{"formula": "interstitial Ru in amorphous GeO2", "case": "charge q = +1, average of all cells", "xc": "DD-PBE0 on r2SCAN geometries", "remark": "not checked against measurements; a learned potential made the glass; an electronic state is unsure", "activation barrier for moving 10 Å from the ground-state site [eV]": 2.22}
{"formula": "interstitial Ba in amorphous Si2N2O", "case": "charge q = 0, average of all cells", "xc": "r²SCAN", "remark": "not checked against measurements; a learned potential made the glass; the guest binds to a flaw of the glass in some cells; a lower path may be missing", "activation barrier for moving 10 Å from the ground-state site [eV]": 5.82}
{"formula": "an extra Sb atom in organosilicate glass (SiCOH) with one methyl group to three Si", "case": "charge 0, mean over cells", "xc": "DD-PBE0 on r2SCAN geometries", "remark": "not checked against measurements; the glass is a bond-switching model", "activation barrier for moving 10 Å from the ground-state site [eV]": 2.30}
{"formula": "extra La atom in organosilicate glass (SiCOH) with one methyl group to each Si", "case": "charge q = +1, average of all cells", "xc": "HSE06 on r2SCAN geometries", "remark": "not checked against measurements; the glass is a bond-switching model; a saddle is unconfirmed; a lower path may be missing; charge or spin leaves the guest in some cells", "activation barrier for moving 10 Å from the ground-state site [eV]": 3.43}
{"formula": "interstitial Ir in amorphous ZrSiO4", "case": "charge q = +1, average of all cells", "xc": "DD-PBE0 on r2SCAN geometries", "remark": "not checked against measurements; a learned potential made the glass", "activation barrier for moving 10 Å from the ground-state site [eV]": 2.48}
{"formula": "interstitially incorporated Zn in H-containing amorphous SiOCN (11% H)", "case": "charge q = 0, average of all cells", "xc": "PBEsol on r2SCAN geometries", "remark": "not checked against measurements; the glass is a bond-switching model; a lower path may be missing", "activation barrier for moving 10 Å from the ground-state site [eV]": 2.56}
{"formula": "extra Ni atom in methyl-doped organosilicate glass (SiCOH) at one CH3 to three Si", "case": "charge q = +1, average of all cells", "xc": "PBEsol on r2SCAN geometries", "remark": "not checked against measurements; the glass is a bond-switching model; an electronic state is unsure; a saddle is unconfirmed; a lower path may be missing", "activation barrier for moving 10 Å from the ground-state site [eV]": 0.86}
{"formula": "interstitial Co in amorphous TiSi2O6", "case": "charge q = 0, average of all cells", "xc": "DD-PBE0 on r2SCAN geometries", "remark": "not checked against measurements; a learned potential made the glass; charge or spin leaves the guest in some cells", "activation barrier for moving 10 Å from the ground-state site [eV]": 0.14}
{"formula": "interstitial Ni impurity in hydrogenated silicon carbonitride dielectric (amorphous SiCN:H, [H] = 21 at.%)", "case": "charge q = 0, average of all cells", "xc": "r²SCAN", "remark": "not checked against measurements; the glass is a bond-switching model; the guest binds to a flaw of the glass in some cells", "activation barrier for moving 10 Å from the ground-state site [eV]": 2.34}
{"formula": "interstitial Rh in amorphous SrTiO3", "case": "charge q = +1, average of all cells", "xc": "DD-PBE0 on r2SCAN geometries", "remark": "not checked against measurements; a learned potential made the glass", "activation barrier for moving 10 Å from the ground-state site [eV]": 2.56}
{"formula": "interstitial Ag in amorphous In2O3", "case": "charge q = +1, average of all cells", "xc": "r²SCAN", "remark": "not checked against measurements; a learned potential made the glass; a lower path may be missing", "activation barrier for moving 10 Å from the ground-state site [eV]": 1.76}
{"formula": "interstitial Rh in amorphous TiO2", "case": "charge q = +1, average of all cells", "xc": "r2SCAN+rVV10 on r2SCAN geometries", "remark": "not checked against measurements; a learned potential made the glass", "activation barrier for moving 10 Å from the ground-state site [eV]": 2.21}
{"formula": "an extra In atom in amorphous SiOₓ with x = 1.75", "case": "charge +1, mean over cells", "xc": "r²SCAN", "remark": "not checked against measurements; the glass is a bond-switching model", "activation barrier for moving 10 Å from the ground-state site [eV]": 1.11}
{"formula": "one Ge interstitial in hydrogenated amorphous silicon carbide, a-SiC:H, at 42% H", "case": "charge q = 0, average of all cells", "xc": "r2SCAN+rVV10 on r2SCAN geometries", "remark": "not checked against measurements; the glass is a bond-switching model; an electronic state is unsure", "activation barrier for moving 10 Å from the ground-state site [eV]": 3.30}
{"formula": "interstitial Co in amorphous ZrO2", "case": "charge q = +1, average of all cells", "xc": "r2SCAN+rVV10 on r2SCAN geometries", "remark": "not checked against measurements; a learned potential made the glass", "activation barrier for moving 10 Å from the ground-state site [eV]": 2.13}
{"formula": "interstitial Rh in amorphous Ta2O5", "case": "charge q = +2, average of all cells", "xc": "DD-PBE0 on r2SCAN geometries", "remark": "not checked against measurements; a learned potential made the glass", "activation barrier for moving 10 Å from the ground-state site [eV]": 1.82}
{"formula": "interstitial Mo in amorphous TiO2", "case": "charge q = +6, average of all cells", "xc": "r2SCAN+rVV10 on r2SCAN geometries", "remark": "not checked against measurements; a learned potential made the glass; a saddle is unconfirmed; a lower path may be missing", "activation barrier for moving 10 Å from the ground-state site [eV]": 4.20}
{"formula": "interstitial Rh in amorphous LaAlO3", "case": "charge q = +1, average of all cells", "xc": "HSE06 on r2SCAN geometries", "remark": "not checked against measurements; a learned potential made the glass", "activation barrier for moving 10 Å from the ground-state site [eV]": 2.86}
{"formula": "interstitial Co atom in a-SiOₓ (x = 1.5)", "case": "charge q = 0, average of all cells", "xc": "HSE06 on r2SCAN geometries", "remark": "not checked against measurements; the glass is a bond-switching model", "activation barrier for moving 10 Å from the ground-state site [eV]": 1.54}
{"formula": "atomic Ir incorporated interstitially in a-C:H ([H] = 36 at.%)", "case": "charge q = 0, average of all cells", "xc": "DD-PBE0 on r2SCAN geometries", "remark": "not checked against measurements; the glass is a bond-switching model; charge or spin leaves the guest in some cells; a saddle is unconfirmed; a lower path may be missing", "activation barrier for moving 10 Å from the ground-state site [eV]": 3.57}
{"formula": "interstitial Al in amorphous MgAl2O4", "case": "charge q = 0, average of all cells", "xc": "r²SCAN", "remark": "not checked against measurements; a learned potential made the glass; a lower path may be missing", "activation barrier for moving 10 Å from the ground-state site [eV]": 2.04}
{"formula": "extra Ag atom in methyl-doped organosilicate glass (SiCOH) at one CH3 to three Si", "case": "charge q = +1, average of all cells", "xc": "HSE06 on r2SCAN geometries", "remark": "not checked against measurements; the glass is a bond-switching model", "activation barrier for moving 10 Å from the ground-state site [eV]": 0.43}
{"formula": "an extra Ti atom in amorphous Si4O5N2", "case": "charge 0, mean over cells", "xc": "r²SCAN", "remark": "not checked against measurements; a learned potential made the glass; an electronic state is unsure", "activation barrier for moving 10 Å from the ground-state site [eV]": 2.98}
{"formula": "an extra W atom in amorphous GeSe", "case": "charge +1, mean over cells", "xc": "r²SCAN", "remark": "not checked against measurements; a learned potential made the glass; charge or spin leaves the guest in some cells; a saddle is unconfirmed; a lower path may be missing", "activation barrier for moving 10 Å from the ground-state site [eV]": 4.18}
{"formula": "interstitial Be impurity in carbon-doped silicon oxide (SiCOH) with 2 CH3 per 3 Si", "case": "charge q = 0, average of all cells", "xc": "PBEsol on r2SCAN geometries", "remark": "not checked against measurements; the glass is a bond-switching model; charge or spin leaves the guest in some cells; a lower path may be missing", "activation barrier for moving 10 Å from the ground-state site [eV]": 3.22}
{"formula": "interstitial Ti in amorphous HfSiO4", "case": "charge q = +3, average of all cells", "xc": "DD-PBE0 on r2SCAN geometries", "remark": "not checked against measurements; a learned potential made the glass", "activation barrier for moving 10 Å from the ground-state site [eV]": 2.54}
{"formula": "interstitial Ag in amorphous HfO2", "case": "charge q = +1, average of all cells", "xc": "HSE06 on r2SCAN geometries", "remark": "not checked against measurements; a learned potential made the glass; a lower path may be missing; the glass settles at the lowest site, which raises the barrier", "activation barrier for moving 10 Å from the ground-state site [eV]": 2.80}
{"formula": "interstitial Ti atom in a-SiOₓ (x = 1.5)", "case": "charge q = 0, average of all cells", "xc": "HSE06 on r2SCAN geometries", "remark": "not checked against measurements; the glass is a bond-switching model; charge or spin leaves the guest in some cells; a lower path may be missing", "activation barrier for moving 10 Å from the ground-state site [eV]": 2.36}
{"formula": "an extra La atom in amorphous Zr2Al2O7", "case": "charge +3, mean over cells", "xc": "r²SCAN", "remark": "not checked against measurements; a learned potential made the glass; a lower path may be missing", "activation barrier for moving 10 Å from the ground-state site [eV]": 6.06}
{"formula": "interstitial Ir in amorphous Sc2O3", "case": "charge q = 0, average of all cells", "xc": "PBEsol on r2SCAN geometries", "remark": "not checked against measurements; a learned potential made the glass", "activation barrier for moving 10 Å from the ground-state site [eV]": 1.99}
{"formula": "interstitial Ru in amorphous ZrSiO4", "case": "charge q = +1, average of all cells", "xc": "DD-PBE0 on r2SCAN geometries", "remark": "not checked against measurements; a learned potential made the glass; an electronic state is unsure", "activation barrier for moving 10 Å from the ground-state site [eV]": 1.73}
{"formula": "interstitial Ni in amorphous GeSe", "case": "charge q = 0, average of all cells", "xc": "PBEsol on r2SCAN geometries", "remark": "not checked against measurements; a learned potential made the glass", "activation barrier for moving 10 Å from the ground-state site [eV]": 1.16}